Calculations on K2NaI2Br in Immm with DFT-LDA (remark: doubtful: it includes the strain energy of another functional's geometry) yield an alloy formation enthalpy from the Immm parent compounds K₂NaI₃ and K₂NaBr₃ of 8.557 meV/atom.